Relaxed structures from a DFT study of Gd on Al's site in Ga3AlAs4 (P-43m)

They can include metastable forms and reference structures, such as a clean host or a free molecule. Learned potentials proposed many of the starting structures, and made any amorphous part.

A periodic cell (Al5As24Ga18Gd, charge +2), relaxed in r2SCAN with forces of up to 0.19 eV/Å left:
48
Lattice="-5.6712 -5.6712 5.6712 -5.6712 5.6712 5.6712 -5.6712 0 -11.3425" pbc="T T T"
As -9.947 -1.484 -7.059
As -7.155 1.393 -7.089
Ga -8.411 -2.839 -5.7
Al -5.7 -0.011 -5.721
Ga -8.556 2.852 -5.68
Gd -11.371 -5.008 -5.636
As -9.933 1.4 -4.269
As -4.32 1.424 -4.347
As -7.053 -1.414 -4.226
As -9.543 -4.041 -3.856
Ga -2.968 -0.132 -2.998
Ga -8.522 -0.005 -2.867
Ga -11.34 2.826 -2.868
Ga -5.678 2.797 -2.86
Ga -14.159 -0.077 -2.829
Ga -11.381 -2.818 -2.739
As -9.914 -1.38 -1.39
As -4.261 -1.443 -1.413
As -12.73 1.378 -1.446
As -7.097 1.395 -1.437
As -9.94 4.201 -1.39
Ga -8.506 -2.829 -0.003
Al -11.344 0.008 0.042
Al -5.668 0.007 -0.035
Ga -8.505 2.777 -0.005
As -12.755 -1.446 1.411
As -7.104 -1.391 1.399
As -9.915 1.401 1.437
As -4.279 1.388 1.443
As -7.082 4.201 1.39
Ga -5.621 -2.827 2.737
Ga -2.86 -0.077 2.827
Ga -8.492 -0.004 2.864
Ga -11.336 2.797 2.855
Ga -5.671 2.84 2.869
Ga -14.051 -0.14 2.988
As -7.451 -4.052 3.853
As -9.966 -1.409 4.222
As -12.7 1.423 4.338
As -7.074 1.399 4.261
Ga -8.597 -2.836 5.675
Al -11.323 -0.018 5.717
Al -5.672 -0.02 5.671
Ga -8.468 2.835 5.664
As -7.066 -1.49 7.055
As -9.861 1.385 7.079
As -7.072 4.262 7.074
As -9.961 -1.375 9.951

A periodic cell (Al5As24Ga18Gd, charge +2, atomic moments summing to 1.2 μB), relaxed in r2SCAN with forces of up to 0.11 eV/Å left:
48
Lattice="-5.6712 -5.6712 5.6712 -5.6712 5.6712 5.6712 -5.6712 0 -11.3425" pbc="T T T"
As -7.092 1.389 -7.103
Ga -8.41 -2.784 -5.71
Al -5.654 -0.005 -5.704
Ga -8.507 2.808 -5.678
Gd -11.409 -5.35 -5.596
As -9.921 1.398 -4.258
As -7.036 -1.385 -4.24
As -9.61 -3.998 -3.951
Ga -2.907 -0.096 -2.926
Ga -8.501 -0.001 -2.856
Ga -11.368 -2.771 -2.754
Ga -14.169 -0.036 -2.833
Ga -11.328 2.781 -2.811
Ga -5.672 2.814 -2.844
As -7.062 -4.235 -1.385
As -9.906 -1.364 -1.379
As -4.261 -1.443 -1.415
As -12.752 1.369 -1.406
As -7.089 1.409 -1.436
As -9.923 4.213 -1.404
Ga -8.503 -2.827 -0.007
Al -11.345 0.003 0.049
Al -5.663 0.015 -0.042
Ga -8.505 2.787 -0.005
As -9.944 -4.237 1.372
As -12.754 -1.452 1.411
As -7.101 -1.368 1.374
As -9.919 1.408 1.43
As -4.251 1.391 1.405
As -7.092 4.207 1.398
Ga -5.631 -2.783 2.741
Ga -8.5 -0.001 2.845
Ga -2.864 -0.027 2.843
Ga -11.335 2.818 2.828
Ga -5.67 2.808 2.824
Ga -14.103 -0.097 2.913
As -7.38 -4.008 3.936
As -9.975 -1.383 4.225
As -7.082 1.4 4.249
As -4.226 4.188 4.22
As -4.275 -1.443 4.274
Ga -8.589 -2.774 5.682
Al -11.368 -0.017 5.692
Al -5.674 0.011 5.674
Ga -8.531 2.782 5.655
As -7.073 -1.439 7.069
As -9.93 1.37 7.089
As -7.177 4.111 7.175

A periodic cell (Al5As24Ga18Gd, charge -2, atomic moments summing to 0.9 μB), relaxed in r2SCAN:
48
Lattice="-5.6712 -5.6712 5.6712 -5.6712 5.6712 5.6712 -5.6712 0 -11.3425" pbc="T T T"
As -9.934 -1.415 -7.073
As -7.105 1.342 -7.116
Al -5.658 0.004 -5.701
Ga -8.508 2.744 -5.68
Ga -8.404 -2.748 -5.471
As -12.584 4.403 -4.423
As -4.296 1.41 -4.26
As -7.015 -1.323 -4.154
As -9.967 1.417 -4.215
As -9.861 -4.266 -4.106
Ga -14.106 -0.259 -2.898
Ga -11.459 2.896 -2.893
Ga -11.321 -2.872 -2.79
Ga -5.675 -2.846 -2.758
Ga -8.57 0.015 -2.789
Ga -2.898 -0.016 -2.842
Ga -5.717 2.828 -2.838
As -4.243 -1.451 -1.369
As -9.975 -1.397 -1.361
As -12.752 1.408 -1.382
As -7.124 1.424 -1.397
As -9.957 4.2 -1.398
As -7.091 -4.267 -1.349
Gd -15.859 1.12 -1.146
Ga -8.555 -2.844 0.007
Al -5.665 0.012 -0.037
Ga -8.535 2.829 0.044
Al -11.387 0.006 0.054
As -12.81 -1.44 1.427
As -7.176 -1.314 1.35
As -4.249 1.348 1.416
As -9.963 1.417 1.465
As -7.105 4.221 1.462
Ga -5.863 -2.744 2.737
Ga -2.771 -0.144 2.753
Ga -5.679 2.738 2.837
Ga -14.167 -0.03 2.925
Ga -8.566 0.006 2.898
As -7.225 -4.242 4.201
As -10.007 -1.412 4.275
As -7.136 1.402 4.295
As -4.279 4.068 4.271
Ga -8.575 -2.859 5.635
Al -11.37 -0.005 5.736
Al -5.654 0.008 5.656
Ga -8.437 2.885 5.8
As -7.012 -1.515 7.001
As -9.951 1.407 7.103

A periodic cell (Al5As24Ga18Gd, charge -4), relaxed in r2SCAN:
48
Lattice="-5.6712 -5.6712 5.6712 -5.6712 5.6712 5.6712 -5.6712 0 -11.3425" pbc="T T T"
As -6.918 -1.239 -10.074
As -9.947 -1.376 -7.059
As -7.101 1.361 -7.121
Al -11.342 0.012 -5.666
Al -5.673 0.003 -5.707
Ga -8.533 2.753 -5.695
Ga -8.394 -2.76 -5.467
As -4.301 1.403 -4.266
As -9.883 -4.338 -4.183
As -9.972 1.424 -4.198
As -7.029 -1.31 -4.147
Ga -14.15 -0.369 -2.861
Ga -11.456 2.915 -2.87
Ga -11.284 -2.9 -2.833
Ga -5.678 -2.844 -2.756
Ga -8.587 0.018 -2.774
Ga -2.882 -0.002 -2.84
Ga -5.728 2.812 -2.84
As -7.098 -4.275 -1.366
As -9.979 -1.416 -1.352
As -4.246 -1.433 -1.376
As -7.133 1.417 -1.381
As -9.943 4.21 -1.387
Gd -15.715 1.169 -1.295
As -12.693 1.456 -1.335
Ga -8.548 -2.857 0.005
Al -5.662 0.014 -0.023
Al -11.383 0.013 0.058
Ga -8.543 2.822 0.064
As -12.813 -1.447 1.422
As -7.183 -1.309 1.357
As -4.24 1.368 1.406
As -9.961 1.406 1.488
As -7.095 4.228 1.458
Ga -5.853 -2.746 2.717
Ga -2.791 -0.129 2.774
Ga -14.178 -0.021 2.904
Ga -8.565 0.007 2.918
Ga -5.662 2.754 2.85
As -7.151 -4.296 4.203
As -10.013 -1.429 4.268
As -7.138 1.407 4.297
As -4.44 4.061 4.426
Ga -8.535 -2.883 5.587
Al -11.364 0.006 5.725
Ga -8.436 2.909 5.796
As -7.017 -1.541 6.997
As -9.983 1.454 7.038

A periodic cell (Al5As24Ga18Gd, charge -3, atomic moments summing to 0.5 μB), relaxed in r2SCAN:
48
Lattice="-5.6712 -5.6712 5.6712 -5.6712 5.6712 5.6712 -5.6712 0 -11.3425" pbc="T T T"
As -9.932 -1.34 -7.066
As -7.1 1.357 -7.123
Al -5.676 0.001 -5.705
Ga -8.516 2.761 -5.694
Ga -8.434 -2.745 -5.489
As -12.589 4.413 -4.416
As -4.305 1.398 -4.264
As -7.03 -1.338 -4.162
As -9.967 1.435 -4.211
As -9.872 -4.305 -4.119
Ga -14.096 -0.277 -2.909
Ga -11.467 2.901 -2.881
Ga -11.296 -2.877 -2.803
Ga -5.687 -2.862 -2.757
Ga -8.577 0.015 -2.796
Ga -2.908 -0.022 -2.832
Ga -5.717 2.815 -2.841
As -4.263 -1.463 -1.366
As -9.962 -1.409 -1.354
As -12.739 1.381 -1.393
As -7.127 1.418 -1.395
As -9.963 4.191 -1.385
As -7.089 -4.28 -1.341
Gd -15.823 1.18 -1.186
Ga -8.548 -2.862 0.015
Al -5.669 0.01 -0.025
Al -11.386 -0.005 0.051
Ga -8.541 2.817 0.051
As -12.811 -1.447 1.429
As -7.17 -1.329 1.365
As -4.249 1.362 1.406
As -9.965 1.408 1.47
As -7.109 4.218 1.463
Ga -2.772 -0.12 2.749
Ga -5.842 -2.732 2.769
Ga -5.666 2.757 2.842
Ga -14.175 -0.035 2.93
Ga -8.557 0.005 2.907
As -7.215 -4.278 4.209
As -10.007 -1.423 4.271
As -7.138 1.423 4.295
As -4.294 4.116 4.284
Ga -8.559 -2.864 5.616
Al -11.361 -0.016 5.741
Al -5.661 0.033 5.662
Ga -8.45 2.893 5.807
As -6.999 -1.515 6.991
As -9.939 1.384 7.094

A periodic cell (Al5As24Ga18Gd, charge -1, atomic moments summing to 0.5 μB), relaxed in r2SCAN:
48
Lattice="-5.6712 -5.6712 5.6712 -5.6712 5.6712 5.6712 -5.6712 0 -11.3425" pbc="T T T"
As -9.919 -1.417 -7.084
As -7.1 1.34 -7.115
Gd -10.29 -4.596 -6.712
Al -5.657 0 -5.703
Ga -8.486 2.754 -5.678
Ga -8.427 -2.746 -5.474
As -12.583 4.407 -4.428
As -4.296 1.417 -4.267
As -7.019 -1.335 -4.162
As -9.969 1.428 -4.229
As -9.843 -4.243 -4.048
Ga -14.074 -0.242 -2.925
Ga -11.47 2.896 -2.895
Ga -11.33 -2.851 -2.768
Ga -5.677 -2.858 -2.766
Ga -8.564 0.026 -2.807
Ga -2.922 -0.037 -2.849
Ga -5.705 2.83 -2.836
As -4.251 -1.476 -1.364
As -9.965 -1.385 -1.367
As -12.798 1.386 -1.404
As -7.113 1.424 -1.409
As -9.962 4.18 -1.394
As -7.085 -4.262 -1.34
Ga -8.554 -2.842 0.006
Al -11.391 0.008 0.046
Al -5.663 0.009 -0.04
Ga -8.528 2.814 0.034
As -12.8 -1.438 1.432
As -7.17 -1.322 1.353
As -4.25 1.346 1.411
As -9.963 1.419 1.453
As -7.112 4.22 1.457
Ga -2.761 -0.134 2.742
Ga -5.86 -2.736 2.76
Ga -5.677 2.748 2.817
Ga -14.159 -0.047 2.945
Ga -8.557 0.016 2.891
As -7.28 -4.225 4.176
As -4.222 4.089 4.218
As -9.997 -1.4 4.276
As -7.124 1.414 4.294
Ga -8.59 -2.846 5.646
Al -5.645 0.006 5.644
Al -11.365 -0.003 5.746
Ga -8.439 2.881 5.809
As -6.999 -1.517 6.99
As -9.932 1.381 7.153

A periodic cell (Al5As24Ga18Gd, charge +1, atomic moments summing to 0.6 μB), relaxed in r2SCAN with forces of up to 0.15 eV/Å left:
48
Lattice="-5.6712 -5.6712 5.6712 -5.6712 5.6712 5.6712 -5.6712 0 -11.3425" pbc="T T T"
As -7.076 1.372 -7.107
Ga -8.441 -2.731 -5.703
Al -5.632 0.016 -5.676
Ga -8.49 2.766 -5.676
As -9.952 1.413 -4.255
As -7.053 -1.357 -4.24
As -9.657 -3.895 -3.906
Ga -2.848 -0.001 -2.863
Ga -5.676 -2.828 -2.84
Ga -8.531 0.013 -2.839
Ga -11.389 2.808 -2.827
Ga -5.698 2.828 -2.84
Ga -11.423 -2.711 -2.728
As -7.065 -4.227 -1.375
As -4.25 -1.428 -1.448
As -9.933 -1.344 -1.351
As -12.798 1.39 -1.401
As -7.107 1.417 -1.431
As -9.951 4.227 -1.418
Al -5.684 -0.03 -0.063
Ga -8.522 -2.821 0.009
Al -11.371 0.032 0.047
Gd -16.621 0.057 0.034
Ga -8.529 2.814 -0.011
As -4.248 1.348 1.329
As -9.932 -4.235 1.413
As -12.796 -1.421 1.407
As -7.103 -1.389 1.389
As -9.944 1.428 1.429
As -7.116 4.244 1.386
Ga -5.74 2.713 2.697
Ga -5.701 -2.812 2.791
Ga -8.537 -0.013 2.823
Ga -2.849 -0.024 2.805
Ga -14.132 -0.036 2.925
As -4.104 3.976 3.971
As -7.135 -4.207 4.181
As -9.956 -1.414 4.235
As -4.27 -1.415 4.23
As -7.11 1.393 4.226
Ga -8.538 -2.835 5.63
Al -5.663 0.014 5.634
Ga -8.529 2.811 5.639
Al -11.342 -0.019 5.68
As -7.078 -1.419 7.027
As -9.944 1.416 7.076
As -7.138 4.181 7.101
Ga -8.484 0 8.431

A periodic cell (Al5As24Ga18Gd), relaxed in r2SCAN:
48
Lattice="-5.6712 -5.6712 5.6712 -5.6712 5.6712 5.6712 -5.6712 0 -11.3425" pbc="T T T"
As -9.934 -1.412 -7.073
As -7.056 1.374 -7.134
Ga -8.443 -2.771 -5.657
Al -5.638 0.013 -5.708
Ga -8.446 2.774 -5.69
As -7.033 -1.36 -4.258
As -9.916 1.422 -4.261
As -9.751 -4.069 -4.08
As -12.858 4.082 -4.145
Ga -14.12 -0.021 -2.87
Ga -2.886 0.015 -2.898
Ga -11.332 -2.768 -2.782
Ga -5.659 -2.817 -2.836
Ga -8.499 0.018 -2.847
Ga -11.338 2.77 -2.78
As -7.059 -4.221 -1.384
As -9.917 -1.352 -1.38
As -4.235 -1.419 -1.425
As -12.762 1.386 -1.371
As -7.082 1.44 -1.44
As -9.908 4.249 -1.429
Al -5.66 0.019 -0.06
Ga -8.501 -2.805 -0.003
Al -11.336 0.019 0.047
Ga -8.498 2.844 -0.006
As -9.947 -4.221 1.371
As -12.763 -1.414 1.411
As -7.077 -1.35 1.365
As -9.916 1.443 1.425
As -4.227 1.381 1.362
As -7.091 4.25 1.417
Ga -11.348 -2.815 2.823
Ga -5.669 -2.764 2.771
Ga -8.502 0.018 2.828
Ga -2.856 -0.048 2.833
Ga -5.658 2.774 2.771
Ga -14.121 0.013 2.882
As -7.249 -4.07 4.064
As -4.104 4.084 4.103
As -9.965 -1.358 4.241
As -7.084 1.423 4.244
Gd -5.646 -5.613 5.646
Ga -8.553 -2.77 5.642
Al -11.364 0.013 5.693
Al -5.659 0.015 5.657
Ga -8.555 2.772 5.68
As -7.051 -1.413 7.047
As -9.948 1.381 7.112

A periodic cell (Al5As24Ga18Gd), relaxed in r2SCAN with forces of up to 0.25 eV/Å left:
48
Lattice="-5.6712 -5.6712 5.6712 -5.6712 5.6712 5.6712 -5.6712 0 -11.3425" pbc="T T T"
As -9.912 -1.478 -7.096
As -7.085 1.34 -7.094
Gd -10.594 -4.925 -6.408
Al -5.644 -0.01 -5.692
Ga -8.46 2.726 -5.642
Ga -8.44 -2.77 -5.524
As -12.571 4.41 -4.434
As -4.298 1.428 -4.272
As -7.027 -1.358 -4.187
As -9.946 1.385 -4.236
As -9.791 -4.139 -3.959
Ga -14.103 -0.139 -2.896
Ga -2.926 -0.042 -2.887
Ga -11.408 2.884 -2.913
Ga -5.678 -2.852 -2.785
Ga -8.538 -0.001 -2.806
Ga -5.698 2.848 -2.836
Ga -11.37 -2.799 -2.731
As -4.249 -1.458 -1.392
As -9.964 -1.365 -1.356
As -12.814 1.421 -1.405
As -7.109 1.43 -1.425
As -9.937 4.197 -1.398
As -7.084 -4.242 -1.338
Al -5.674 0.003 -0.065
Ga -8.55 -2.824 0.012
Al -11.375 0.044 0.038
Ga -8.512 2.817 0.026
As -12.784 -1.417 1.419
As -7.142 -1.338 1.357
As -4.269 1.343 1.389
As -7.094 4.237 1.437
As -9.949 1.43 1.452
Ga -2.767 -0.093 2.746
Ga -5.808 -2.76 2.763
Ga -5.71 2.717 2.784
Ga -8.552 -0.006 2.862
Ga -14.125 -0.046 2.953
As -7.357 -4.126 4.114
As -4.131 3.969 4.124
As -10 -1.377 4.276
As -7.12 1.38 4.274
Al -5.637 -0.017 5.632
Ga -8.619 -2.803 5.682
Al -11.352 0.033 5.736
Ga -8.423 2.885 5.748
As -7.031 -1.48 7.021
As -9.921 1.42 7.163

A periodic cell (Al5As24Ga18Gd, charge +1, atomic moments summing to 0.5 μB), relaxed in r2SCAN with forces of up to 0.18 eV/Å left:
48
Lattice="-5.6712 -5.6712 5.6712 -5.6712 5.6712 5.6712 -5.6712 0 -11.3425" pbc="T T T"
As -9.912 -1.469 -7.099
As -7.085 1.362 -7.077
Gd -10.354 -4.679 -6.654
Al -5.651 -0.013 -5.683
Ga -8.466 2.753 -5.639
Ga -8.408 -2.737 -5.497
As -4.291 1.42 -4.258
As -12.69 4.294 -4.31
As -7.021 -1.346 -4.153
As -9.927 1.373 -4.245
As -9.851 -4.218 -4.019
Ga -14.083 -0.185 -2.92
Ga -2.916 -0.051 -2.888
Ga -11.329 2.846 -2.87
Ga -8.538 0.005 -2.781
Ga -5.695 2.841 -2.832
Ga -11.356 -2.823 -2.747
As -7.091 -4.246 -1.352
As -9.964 -1.385 -1.369
As -4.265 -1.447 -1.4
As -12.809 1.422 -1.412
As -7.104 1.432 -1.414
As -9.921 4.214 -1.386
Ga -8.56 -2.842 0.004
Al -11.371 0.026 0.034
Al -5.679 0.003 -0.044
Ga -8.507 2.815 0.031
As -12.774 -1.422 1.421
As -7.179 -1.334 1.351
As -9.955 1.431 1.44
As -4.285 1.369 1.403
As -7.095 4.24 1.436
Ga -5.844 -2.736 2.739
Ga -2.804 -0.023 2.787
Ga -5.714 2.747 2.804
Ga -14.12 -0.047 2.932
Ga -8.572 0.006 2.863
Ga -11.346 2.806 2.887
As -7.319 -4.205 4.182
As -4.212 4.029 4.212
As -9.993 -1.387 4.271
As -7.114 1.372 4.266
Al -5.648 -0.016 5.643
Ga -8.618 -2.817 5.672
Al -11.362 0.018 5.72
Ga -8.466 2.851 5.689
As -7.023 -1.512 7.011
As -9.93 1.416 7.153

A periodic cell (Al11As48Ga36Gd), relaxed in r2SCAN with forces of up to 0.11 eV/Å left:
96
Lattice="5.6712 11.3425 5.6712 5.6712 5.6712 -11.3425 -5.6712 11.3425 -5.6712" pbc="T T T"
As 1.423 15.584 -12.765
Ga 2.843 14.159 -11.345
Al 0.006 16.995 -11.346
Ga 2.834 19.84 -11.34
As 4.249 9.91 -9.928
As 1.424 12.744 -9.934
As -1.417 15.588 -9.931
As 4.256 15.582 -9.931
As 1.416 18.42 -9.932
As 4.248 21.265 -9.926
Ga 5.681 8.548 -8.452
Ga 2.84 11.328 -8.509
Ga 0.002 14.155 -8.521
Ga 5.669 14.156 -8.509
Ga 2.841 16.998 -8.517
Ga -0.004 19.834 -8.514
Ga 5.666 19.838 -8.513
Ga 2.832 22.672 -8.502
Ga 5.665 25.457 -8.458
As 4.258 7.076 -7.086
As 1.418 9.916 -7.092
As -1.409 12.747 -7.094
As 4.253 12.745 -7.087
As 1.42 15.573 -7.115
As 7.086 15.585 -7.101
As 4.26 18.415 -7.096
As 1.413 21.253 -7.096
As 7.059 21.293 -7.111
As 4.242 24.065 -7.052
As 7.091 9.961 -7.05
Al 0.006 5.663 -5.671
Ga 2.828 8.483 -5.674
Al 0.001 11.324 -5.672
Ga 8.449 14.112 -5.668
Ga -2.773 14.219 -5.663
Ga 2.833 14.164 -5.679
Al 0.03 17 -5.704
Al 5.673 16.994 -5.677
Ga 2.847 19.84 -5.685
Ga 8.456 19.885 -5.69
Al 5.679 22.677 -5.674
Ga 2.832 25.504 -5.666
Al 5.641 11.327 -5.647
As 1.415 7.073 -4.255
As -1.415 9.911 -4.254
As 4.233 9.903 -4.253
As 1.415 12.749 -4.262
As -1.371 15.632 -4.254
As 4.253 15.583 -4.262
As 1.438 18.395 -4.302
As 7.088 18.419 -4.267
As 4.295 21.247 -4.291
As 7.042 12.722 -4.239
As -4.097 12.919 -4.102
As 9.756 15.422 -4.095
Ga 0.006 19.782 -2.896
Ga 2.89 22.664 -2.891
Ga 2.84 5.655 -2.837
Ga 0.005 8.489 -2.833
Ga -2.785 11.342 -2.791
Ga 2.83 11.329 -2.834
Ga 0.007 14.168 -2.837
Ga 5.662 14.169 -2.828
Ga -2.832 17.008 -2.837
Ga 2.845 17 -2.842
Ga 8.459 16.994 -2.789
Ga 5.683 19.835 -2.844
As 1.584 21.092 -1.593
As 1.421 4.239 -1.423
As -1.41 7.069 -1.417
As 4.26 7.073 -1.422
As 1.418 9.912 -1.419
As 4.252 12.745 -1.414
As -1.385 12.758 -1.388
As 1.422 15.592 -1.426
As 7.061 15.576 -1.384
As -1.414 18.422 -1.417
As 4.298 18.394 -1.435
Al 0.002 5.646 -0.002
Ga 2.838 8.485 -0.005
Al 0.001 11.32 -0.003
Al 5.671 11.322 -0.003
Ga 2.835 14.167 -0.006
Al 0.002 16.997 -0.002
Ga 2.89 19.786 -0.013
Gd 0.014 22.658 0.006
As 1.412 7.072 1.408
As 4.248 9.914 1.411
As 7.082 12.746 1.411
As 1.384 12.758 1.379
As 4.241 15.622 1.383
As 1.416 18.423 1.409
Ga 2.788 11.344 2.784
Ga 5.662 14.214 2.781
Ga 2.835 17.007 2.83
As 4.111 12.898 4.105

A periodic cell (Al5As24Ga18Gd, charge +1, net moment 1 μB), relaxed in HSE06:
48
Lattice="-5.6712 -5.6712 5.6712 -5.6712 5.6712 5.6712 -5.6712 0 -11.3425" pbc="T T T"
As -7.088 1.365 -7.121
Ga -8.415 -2.734 -5.754
Al -5.628 0.021 -5.702
Ga -8.502 2.781 -5.708
Gd -11.1 -5.502 -5.498
As -7.037 -1.363 -4.259
As -9.937 1.405 -4.271
As -9.553 -3.856 -3.869
Ga -8.517 0.009 -2.857
Ga -2.856 -0.022 -2.881
Ga -5.677 2.821 -2.853
Ga -11.37 2.785 -2.834
Ga -11.427 -2.725 -2.746
As -7.058 -4.232 -1.387
As -9.928 -1.352 -1.373
As -4.254 -1.429 -1.442
As -12.778 1.368 -1.418
As -7.094 1.413 -1.444
As -9.944 4.217 -1.425
Al -5.677 -0.012 -0.057
Ga -8.514 -2.822 -0.004
Al -11.361 0.023 0.045
Ga -8.51 2.809 -0.015
As -9.923 -4.245 1.392
As -12.772 -1.447 1.388
As -7.096 -1.387 1.376
As -9.928 1.42 1.419
As -4.258 1.378 1.354
As -7.105 4.233 1.389
Ga -5.702 -2.819 2.774
Ga -8.514 -0.009 2.823
Ga -2.875 -0.031 2.806
Ga -11.334 2.835 2.821
Ga -5.7 2.764 2.755
Ga -14.102 -0.082 2.913
As -7.169 -4.194 4.146
As -4.191 4.106 4.11
As -9.957 -1.404 4.223
As -4.291 -1.423 4.235
As -7.096 1.397 4.231
Ga -8.551 -2.83 5.618
Al -5.675 0.005 5.649
Ga -8.545 2.785 5.637
Al -11.348 -0.026 5.678
As -7.093 -1.425 7.028
As -9.95 1.393 7.078
As -7.18 4.136 7.13
Ga -8.507 -0.032 8.454

A periodic cell (Al5As24Ga18Gd), relaxed in HSE06 with forces of up to 0.14 eV/Å left:
48
Lattice="-5.6712 -5.6712 5.6712 -5.6712 5.6712 5.6712 -5.6712 0 -11.3425" pbc="T T T"
As -7.059 1.381 -7.118
Gd -11.351 -5.622 -5.657
Ga -8.443 -2.77 -5.662
Al -5.645 0.006 -5.699
Ga -8.459 2.773 -5.68
As -9.925 1.41 -4.255
As -7.038 -1.369 -4.249
As -9.74 -4.067 -4.068
Ga -14.138 -0.02 -2.861
Ga -2.889 0.002 -2.9
Ga -11.333 -2.769 -2.778
Ga -5.665 -2.829 -2.832
Ga -8.506 0.004 -2.841
Ga -11.344 2.769 -2.779
As -7.064 -4.23 -1.378
As -9.924 -1.36 -1.374
As -4.245 -1.423 -1.425
As -12.768 1.379 -1.368
As -7.089 1.428 -1.436
As -9.916 4.239 -1.419
Al -5.669 0.009 -0.055
Ga -8.507 -2.812 -0.002
Ga -8.509 2.823 -0.003
Al -11.346 0.007 0.053
As -9.949 -4.229 1.376
As -12.771 -1.424 1.422
As -7.091 -1.359 1.37
As -9.925 1.426 1.432
As -4.246 1.382 1.366
As -7.101 4.237 1.414
Ga -11.35 -2.829 2.828
Ga -5.681 -2.768 2.772
Ga -8.509 0.003 2.838
Ga -5.672 2.773 2.777
Ga -14.124 0.003 2.895
Ga -2.881 -0.022 2.86
As -7.265 -4.073 4.064
As -4.122 4.082 4.114
As -9.976 -1.372 4.247
As -4.277 -1.42 4.277
As -7.09 1.41 4.25
Ga -8.567 -2.775 5.654
Al -11.37 0.004 5.698
Al -5.673 0.006 5.671
Ga -8.56 2.769 5.673
As -7.069 -1.42 7.064
As -9.957 1.381 7.115
As -7.235 4.067 7.236

A periodic cell (Al5As24Ga18Gd, charge +2), relaxed in HSE06 with forces of up to 0.16 eV/Å left:
48
Lattice="-5.6712 -5.6712 5.6712 -5.6712 5.6712 5.6712 -5.6712 0 -11.3425" pbc="T T T"
As -9.95 -1.466 -7.054
As -7.152 1.374 -7.086
Ga -8.414 -2.842 -5.716
Al -5.698 -0.021 -5.715
Ga -8.557 2.851 -5.696
Gd -11.361 -5.007 -5.643
As -9.939 1.416 -4.275
As -4.327 1.428 -4.342
As -12.716 4.277 -4.291
As -7.071 -1.418 -4.227
As -9.539 -4.026 -3.855
Ga -2.966 -0.127 -2.995
Ga -8.527 0.008 -2.872
Ga -11.355 2.826 -2.867
Ga -5.682 2.802 -2.851
Ga -14.172 -0.09 -2.823
Ga -11.394 -2.821 -2.74
As -9.908 -1.388 -1.404
As -4.255 -1.448 -1.408
As -12.73 1.357 -1.445
As -7.099 1.393 -1.426
As -9.945 4.201 -1.397
Ga -8.506 -2.832 -0.003
Al -11.343 -0.008 0.039
Al -5.668 -0.005 -0.033
Ga -8.506 2.789 -0.002
As -12.761 -1.453 1.408
As -7.104 -1.4 1.411
As -9.915 1.396 1.426
As -4.28 1.367 1.445
As -7.074 4.199 1.398
Ga -5.604 -2.831 2.744
Ga -2.847 -0.092 2.82
Ga -11.33 2.806 2.843
Ga -8.485 0.007 2.867
Ga -5.655 2.839 2.87
Ga -14.05 -0.133 2.985
As -7.457 -4.037 3.854
As -9.955 -1.408 4.22
As -12.692 1.434 4.33
As -7.071 1.415 4.268
As -4.311 4.306 4.3
Ga -8.604 -2.835 5.691
Al -11.329 -0.025 5.71
Al -5.674 -0.011 5.674
Ga -8.466 2.838 5.684
As -7.067 -1.477 7.052
As -9.867 1.366 7.074

A periodic cell (Al5As24Ga18Gd, charge -2, net moment 2 μB), relaxed in HSE06:
48
Lattice="-5.6712 -5.6712 5.6712 -5.6712 5.6712 5.6712 -5.6712 0 -11.3425" pbc="T T T"
As -9.924 -1.444 -7.077
As -7.106 1.34 -7.112
Al -5.653 0.007 -5.702
Ga -8.511 2.744 -5.679
Ga -8.398 -2.748 -5.456
As -12.572 4.414 -4.429
As -4.29 1.411 -4.261
As -9.97 1.411 -4.216
As -9.864 -4.265 -4.101
As -7.007 -1.313 -4.146
Ga -14.105 -0.272 -2.901
Ga -11.465 2.893 -2.895
Ga -11.322 -2.867 -2.783
Ga -5.673 -2.852 -2.759
Ga -8.571 0.016 -2.784
Ga -2.898 -0.025 -2.849
Ga -5.716 2.831 -2.845
As -4.244 -1.456 -1.365
As -9.977 -1.395 -1.354
As -12.781 1.415 -1.392
As -7.12 1.427 -1.4
As -9.958 4.198 -1.4
As -7.088 -4.272 -1.346
Gd -15.869 1.12 -1.137
Ga -8.55 -2.843 0.006
Al -11.402 0.017 0.042
Al -5.663 0.017 -0.04
Ga -8.535 2.826 0.042
As -7.181 -1.302 1.346
As -12.808 -1.438 1.416
As -4.251 1.346 1.419
As -9.968 1.412 1.457
As -7.098 4.223 1.451
Ga -5.876 -2.739 2.736
Ga -2.771 -0.148 2.755
Ga -5.679 2.74 2.835
Ga -14.164 -0.033 2.921
Ga -8.569 0.01 2.901
As -7.232 -4.246 4.198
As -10.009 -1.413 4.275
As -7.133 1.401 4.301
As -4.288 4.076 4.279
Ga -8.578 -2.859 5.637
Al -5.643 -0.002 5.644
Al -11.357 0.004 5.744
Ga -8.434 2.888 5.81
As -7.002 -1.519 6.991
As -9.945 1.417 7.127

A periodic cell (Al5As24Ga18Gd, charge -2), relaxed in HSE06 with forces of up to 0.15 eV/Å left:
48
Lattice="-5.6712 -5.6712 5.6712 -5.6712 5.6712 5.6712 -5.6712 0 -11.3425" pbc="T T T"
As -9.915 -1.362 -7.084
As -7.094 1.356 -7.123
Gd -10.247 -4.524 -6.76
Al -5.669 0.006 -5.711
Ga -8.499 2.759 -5.683
Ga -8.441 -2.74 -5.478
As -12.576 4.431 -4.429
As -4.296 1.407 -4.272
As -7.021 -1.335 -4.163
As -9.978 1.431 -4.216
As -9.84 -4.282 -4.064
Ga -14.071 -0.276 -2.927
Ga -11.481 2.906 -2.882
Ga -11.301 -2.856 -2.783
Ga -8.567 0.027 -2.807
Ga -2.925 -0.048 -2.844
Ga -5.702 2.815 -2.845
As -4.273 -1.492 -1.366
As -9.96 -1.391 -1.359
As -12.806 1.371 -1.416
As -7.107 1.421 -1.41
As -9.968 4.164 -1.374
As -7.087 -4.274 -1.33
Ga -8.549 -2.855 0.01
Al -11.403 0.007 0.039
Al -5.658 0.014 -0.033
Ga -8.527 2.791 0.042
As -12.8 -1.446 1.43
As -7.167 -1.32 1.356
As -4.243 1.36 1.402
As -7.11 4.214 1.45
As -9.97 1.409 1.454
Ga -2.758 -0.12 2.739
Ga -5.857 -2.724 2.779
Ga -5.674 2.753 2.825
Ga -8.554 0.02 2.897
Ga -11.363 2.789 2.905
Ga -14.169 -0.059 2.954
As -7.27 -4.258 4.174
As -4.245 4.124 4.235
As -10.004 -1.404 4.272
As -7.135 1.423 4.305
Ga -8.576 -2.845 5.622
Al -5.649 0.018 5.645
Al -11.353 -0.001 5.757
Ga -8.451 2.898 5.825
As -6.989 -1.52 6.981
As -9.921 1.372 7.164
